DFT results

r²SCAN gives CaTaVO₆ (Cm) (remark: doubtful) a reciprocal of the direction-averaged inverse hole effective mass of 2.165 m_e.
MVS predicts that CaAg₂SiS₄ (I222) has a reciprocal of the direction-averaged inverse hole effective mass of 0.426 m_e.
r²SCAN predicts that ordered BeCdSe₁.₅Te₀.₅ (Pm) has a reciprocal of the direction-averaged inverse hole effective mass of 0.357 m_e.
SOGGA predicts that ordered Mg₀.₄Zn₀.₆S₀.₄Se₀.₆ (R3m) has a reciprocal of the direction-averaged inverse hole effective mass of 0.398 m_e.
r²SCAN predicts that MgCaZn₃O₅ (Imm2) has a reciprocal of the direction-averaged inverse hole effective mass of 2.063 m_e.
r2SCAN+rVV10 predicts that Mg6NPAs2 (Fm-3m) has a reciprocal of the direction-averaged inverse hole effective mass of 0.221 m_e.
LDA predicts that YAlF6 (Fm-3m) (remark: doubtful) has a reciprocal of the direction-averaged inverse hole effective mass of 3.618 m_e.
GGA-PBEsol gives YScO₂H₂ (P-4m2) a reciprocal of the direction-averaged inverse hole effective mass of 1.766 m_e, a Hill-averaged shear modulus G_H of 80.75 GPa, a polycrystalline Young's modulus (Hill) of 204.2 GPa, a C11 of 248.2 GPa and a C12 of 99.65 GPa.
TASK gives Ba₂AuP (Fm-3m) a reciprocal of the direction-averaged inverse hole effective mass of 0.312 m_e.
r²SCAN gives MgAg₂SiS₄ (P-42m) a reciprocal of the direction-averaged inverse hole effective mass of 1.130 m_e.
GGA-PBEsol predicts that MgCdZn2Te2Se2 (C2) (remark: doubtful: the cell isn't fully relaxed) has a reciprocal of the direction-averaged inverse hole effective mass of 0.224 m_e.
r²SCAN predicts that ordered MnAs₂.₅P₁.₅ (P1) (remark: doubtful: the gap is so narrow that the bands may be inverted) has a reciprocal of the direction-averaged inverse hole effective mass of 1.271 m_e.
r²SCAN gives Ba₄AsBiO (I4mm) a reciprocal of the direction-averaged inverse hole effective mass of 0.306 m_e and a maximum phonon frequency at Γ (simulation cell) of 269.6 cm-1.
mBEEF predicts that ordered CsCaAs₀.₅Sb₀.₅ (P4mm) (remark: doubtful) has a reciprocal of the direction-averaged inverse hole effective mass of 3.452 m_e.
r²SCAN gives Na₂LiAgAu₂C₆ (C2) a reciprocal of the direction-averaged inverse hole effective mass of 1.075 m_e, a maximum phonon frequency at Γ (simulation cell) of 2022 cm-1 and an enthalpy of mixing ΔH_mix from the R32 end members Na₂LiAg₃C₆ and Na₂LiAu₃C₆ of -1.836 meV per atom.
rVV10 predicts that Pb₂SO (Pmc2₁) has a reciprocal of the direction-averaged inverse hole effective mass of 0.477 m_e and a maximum phonon frequency at Γ (simulation cell) of 390.2 cm-1.
r2SCAN-L predicts that CdLuNO (Pmma) has a reciprocal of the direction-averaged inverse hole effective mass of 0.740 m_e.
GLLB-SC gives NBrCl (P-1) (remark: doubtful) a reciprocal of the direction-averaged inverse hole effective mass of 2.196 m_e.
GGA-PBEsol predicts that AgCaScF₆ (P3) (remark: doubtful) has a reciprocal of the direction-averaged inverse hole effective mass of 7.188 m_e.
r²SCAN predicts that Li4SO3H4 (Pm) has a reciprocal of the direction-averaged inverse hole effective mass of 1.236 m_e and a maximum phonon frequency at Γ (simulation cell) of 3722 cm-1.
r²SCAN gives CsAuZnTe₂ (Cmme) a reciprocal of the direction-averaged inverse hole effective mass of 0.568 m_e.
GGA-PBEsol gives Cs₃KRb₂Au₃Cl₃ (Cm) (remark: doubtful) a reciprocal of the direction-averaged inverse hole effective mass of 3.529 m_e.
vdW-DF3-opt2 gives BeCd₃Se₄ (I-42m) a reciprocal of the direction-averaged inverse hole effective mass of 0.218 m_e.
r²SCAN gives BaSr₃O₃ (R3m) a reciprocal of the direction-averaged inverse hole effective mass of 1.258 m_e, a maximum phonon frequency at Γ (simulation cell) of 353.3 cm-1 and an enthalpy of mixing ΔH_mix from the P-43m end members Ba₄O₃ and Sr₄O₃ of 7.519 meV per atom.
GGA-PBEsol predicts that Ga₂AlAs₃ (Cmc2₁) has a reciprocal of the direction-averaged inverse hole effective mass of 0.160 m_e, a Hill-averaged shear modulus G_H of 40.92 GPa, a polycrystalline Young's modulus (Hill) of 102.8 GPa, a Poisson's ratio (Hill) of 0.256 and an empirically predicted hardness H_V of 6.178 GPa.
r2SCAN+D3(BJ)-ATM predicts that CsPtO₆I (P312) (remark: doubtful) has a reciprocal of the direction-averaged inverse hole effective mass of 8.889 m_e.
LDA+U gives Li₂CaTiO₄ (I-42m) a reciprocal of the direction-averaged inverse hole effective mass of 2.463 m_e, a Hill-averaged shear modulus G_H of 35.70 GPa, a polycrystalline Young's modulus (Hill) of 95.66 GPa, a C11 of 248.6 GPa and a C12 of 55.82 GPa.
r²SCAN predicts that Cs₂Ag₂TiTe₄ (C222) (remark: doubtful) has a reciprocal of the direction-averaged inverse hole effective mass of 0.769 m_e.
r²SCAN gives ordered Mg₀.₅Hg₀.₅S (R-3m) a reciprocal of the direction-averaged inverse hole effective mass of 1.048 m_e.
r2SCAN+D3(BJ) predicts that BiSb₃SeTe₅ (Pm) (remark: doubtful: the gap is so narrow that the bands may be inverted) has a reciprocal of the direction-averaged inverse hole effective mass of 0.106 m_e.
r²SCAN gives Ag₆P₂O₆SeS (R3) a reciprocal of the direction-averaged inverse hole effective mass of 0.823 m_e.
TASK predicts that Tl₂PdHgCl₆ (C2/m) has a reciprocal of the direction-averaged inverse hole effective mass of 2.563 m_e.